Computed values

Sr-Zn-Al compound SrZn2Al2 (I4/mmm)
functional: r2SCAN+rVV10
enthalpy of formation: -0.33 eV/atom

Lu-Mg-Pd compound LuMgPd2 (P4/mmm)
functional: DFT-PBEsol
atomic volume: 17.6 Å3/atom